Computed values

one-shot HSE06 on r2SCAN+rVV10 orbitals and geometries run on a free-standing (111) film of 5 cation layers cut from cubic P-43m HfO2, in-plane lattice relaxed, with areas as cut, bare, held to its symmetry (remark: not checked against measurements; keeps its phase only while its symmetry is held) finished: surface energy per unit area (mean of both faces) = 0.96 J m⁻², ΔE_tot w.r.t. the bulk P21/c phase = 450.4 meV per cation